Compound & Symmetry & Functional & Remark & Energy of mixing from SrO and PbO in the Fm-3m structure [meV/atom] \\
\hline
O$_4$PbSr$_3$ & Pm-3m & SevenNet-0 (machine-learned potential) & doubtful: the cell and its end members may not have kept one structure & -3.186 \\